reduced-density amorphous InGaZnO4 (ρ = 4.75 g cm⁻³), Zn atom (bonded to 4 O at 1.91 to 1.99 Å), defect-free, quenched sample 6 by HSE06 on r2SCAN geometries (remark: such values missed their lab check; a learned potential made the glass; the sign means little, as η is near 1) => quadrupole coupling C_Q of ⁶⁷Zn -18.9 MHz
the reaction Ru(dmpd)* → Ru(CH3C(CH2)CC(CH2)CH3)* + H* on Ru(10-11), dmpd: 2,4-dimethylpentadienyl by r2SCAN+rVV10//rev-vdW-DF2 (remark: this method puts whole depositions too far uphill) => reaction energy (each species adsorbed separately) -0.27 eV
a free-standing (011) film of 8 cation layers cut from polar orthorhombic (Pca21) ZrO2, polar axis c, with 1 × (NH2⁻ added on the positive face and H⁺ added on the negative face) per 38 Å² cell by PBEsol on r2SCAN+rVV10 geometries (remark: not checked against measurements; sensitive to the arrangement of H) => vacuum level at the polarization's positive face minus that at its negative face 0.71 eV
gas-phase reaction Sn(SMe)4 → Sn(SMe)3 + SMe by ωB97M(2)//PBE0-D3(BJ) (remark: not checked against measurements) => bond dissociation enthalpy at 298 K 280.3 kJ/mol
RuF5(ads) on RuAl(100) with Al termination by r2SCAN+rVV10//rev-vdW-DF2 (remark: the same calculation in rev-vdW-DF2 missed its lab check) => adsorption energy (negative if bound) -9.21 eV, formation energy (against Ru(s), HF(g) and H2(g)) -5.16 eV
the gas-phase dissociative ionization e⁻ + SeO(OH)2 → Se(OH)2⁺ + O + 2 e⁻ by B2GP-PLYP-D3(BJ)//ωB97X-D3(BJ) (remark: not checked against measurements) => thermochemical threshold energy at 0 K 12.79 eV
the aqueous cleavage of the Si-O bond of Si(CH3)(OCH3)(CH2OC(O)(C(CH3)(=CH2)))-OCH3 by acid hydrolysis with H3O⁺, 3 further explicit waters, etchant at 1 mol/L, associative path by PBE0-D3(BJ)/SMD//B3LYP-D4 (remark: this method missed its lab check; probably too high, as the hydronium must stay beside the bond) => Gibbs energy barrier at 25 °C (largest rise from the reactants or any minimum reached first) 66.7 kJ/mol, log10 of the Eyring rate per bond in s⁻¹ (25 °C, 1 mol/L of etchant) 1.1
Ge in place of one Ir atom 4.4 Å below the Ir(111) surface by RPBE on rescaled rev-vdW-DF2 geometries (remark: the same calculation in rev-vdW-DF2 missed its lab check on pure metals) => substitution energy (Ge taken from solid Ge, Ir returned to solid Ir) 0.59 eV
Sr-substituted wurtzite ZnO (4.17% cation-site substitution), stress-free, one quasi-random Zn46Sr2O48 cell by r2SCAN (remark: not checked against measurements) => longitudinal sound speed along c at open circuit 6.29 km/s
reaction SiCl3N(CH3)2* → N(CH3)2* + SiCl3* on Si-terminated MnP-type RhSi(011) (axes b < a < c) by optB88-vdW//rev-vdW-DF2 (remark: the same calculation in rev-vdW-DF2 missed its lab check; further bonds break past the saddle) => activation barrier from the adsorbed reactant 0.50 eV, energy of the transition state relative to the gas-phase reactant -0.61 eV
SiH(NMe2)3 adsorbed on hydroxylated wurtzite ZnO(10-10), with 3.0 terminal OH, 3.0 bridging OH and 3.0 H2O per nm², coverage 0.75 per nm², intact by r2SCAN+rVV10 => deformation energy of the surface 0.05 eV, deformation energy of the adsorbate 0.07 eV, interaction energy of the deformed adsorbate and surface -0.97 eV, nonlocal dispersion term of the adsorption energy -0.52 eV
(111) face of TiN with a full O adlayer, one-third H-capped, occupying the positions of the missing next N layer, S atom (in F4S, which has no bond to the surface; bonded to 4 F) of reacted SF6 (split into F4S (with no bond to the surface) and 2 × F (on Ti)), coverage 1.08 per nm² by r2SCAN on r2SCAN+rVV10 geometries (remark: an idealized termination; other products may be lower) => Bader charge of S (ground state) 2.58 e